When Ti at the Σ9 (221)[1-10] symmetric tilt grain boundary in bcc W (one solute atom per 0.90 nm²) is calculated with PBEsol (remark: the same calculation in r2SCAN missed its lab check), the segregation energy from a substitutional site in bulk W (negative if bound) (most stable site) is -0.09 eV.